Simulation summary

compound & system & method & remark & mean ICOHP of the intact back bonds to F before the modification (lifted surface Al bonded to 3 F of the added atoms) [eV] & mean ICOHP of the intact back bonds to F after the modification (lifted surface Al bonded to 3 F of the added atoms) [eV] \\
\hline
AlN(0001) carrying 0.75 F per outermost Al atom, with 4.0 N/nm² each replaced by 3 F & 1.00 nm² surface cell & r²SCAN+rVV10 & a rebuilt layer, which a real surface needn't reach; from a provisional projection; the polar slab has an unscreened field & -5.19 & -4.45 \\